Computed values

compound, space group, functional, remark, energy of mixing from Ba5Se4Te and Ba5S4Te in the I4/m structure [meV/atom]
ordered BaSe0.4S0.4Te0.2, "Cm, monoclinic", DFT (LDA), doubtful: it includes the strain energy of another functional's geometry, 3.831